CdMg2SeS2 (Cmc21, orthorhombic) / r2SCAN+rVV10 / lattice contribution to the thermal conductivity at 300 K, maximized over direction (Boltzmann equation, r2SCAN functional): 7.46 W m-1 K-1
Pa3C (protactinium carbide) (Immm, orthorhombic) / r2SCAN, with independent particles / film k at 248 nm: 2.74 / refractive index n of the film at 248 nm: 1.61
NiV2O6 (nickel metavanadate) (P21/c, monoclinic), (100) surface / r2SCAN+U / γ_surf: 0.75 J/m2
zinc-blende ZnS (F-43m, cubic) / HSE06 / static relative permittivity: 8.3 [experiment: static permittivity = 7.9 (sphalerite, above 1 MHz)]
CuSeO3 (copper selenite) (Pnma, orthorhombic), temperature: 300 / HSE06 (remark: without scattering by spins) / largest eigenvalue of the κl tensor at 300 K (HSE06 + BTE): 3.39 W m-1 K-1 / average isotopically pure lattice thermal conductivity at 300 K (BTE, HSE06): 2.84 W m-1 K-1 / 300 K lattice thermal conductivity (LTC) along a from the Peierls–Boltzmann equation using HSE06: 2.97 W m-1 K-1 / κph,b (300 K, HSE06 BTE): 3.39 W m-1 K-1 / c-axis lattice thermal conductivity at 300 K from the Boltzmann transport equation with HSE06: 2.08 W m-1 K-1
TiVO4 (titanium vanadium oxide) (P-421m, tetragonal) / HSE06, on the structure from r2SCAN+U, of the electrons alone, at long wavelengths / refraction index: 2.613 / Δn: 0.043
Ti9Ge4Si3 (I-42m, tetragonal) / PBEsol / shear modulus G: 74 GPa / Young's modulus: 191 GPa
Y-Zn-Al compound YZnAl (P63/mmc, hexagonal) / r2SCAN / volumetric mass density: 4.87 g/cm3 / E_hull (compound itself excluded from the hull): 3 meV atom⁻¹ / cohesive energy: 3.58 eV atom⁻¹ / density of states at the Fermi level: 0.62 per eV per atom